crystal, space group, theory, result
Sr2SiO4, No. 139, rigid-ion Morse (force field), bulk modulus 132 GPa
In2GeO, No. 122, DFT (PBEsol), lowest optical phonon at the zone centre (negative if imaginary) 42.30 cm⁻¹